Simulation summary

r2SCAN+rVV10 predicts that the reaction BH3(g) → BH2* + H* (dissociative adsorption) at neighbouring atoms of two dimers in one row (bare Ge and bare Ge) on clean (001) surface of germanium with 2×1 periodicity (2.56 nm² surface cell) has a new B-Ge bond length in the product of 1.98 Å and a new H-Ge bond length in the product of 1.54 Å.
r2SCAN+rVV10 gives the reaction BH3(g) → BH2* + H* (dissociative adsorption) at two bonded surface atoms (bare Ge and bare Ge) on otherwise H-covered Si(110) (1.25 nm² cell) a new B-Ge bond length in the product of 1.99 Å and a new H-Ge bond length in the product of 1.54 Å.